We ran r2SCAN+rVV10 on Hg2Sb3 in P-31m and found that its average volume per atom is 34 Å³/atom.
We ran r²SCAN on Mg2GeSiN4 in Pc and found that its total magnetic moment per atom is 0.0 μB per atom.